[RPBE on r2SCAN geometries] NiSi2 in Fm-3m, Al migration by the vacancy mechanism, on Si's site, paired with a vacancy of Si, rich limits set by the pure elements or spontaneous vacancies, ignoring other compounds (remark: the same calculation in r2SCAN missed its lab check; an upper bound; diffusion in real samples may be far faster): diffusion activation energy at the equilibrium vacancy concentration under Ni-rich conditions = 1.43 eV, diffusion activation energy at the equilibrium vacancy concentration under Si-rich conditions = 1.90 eV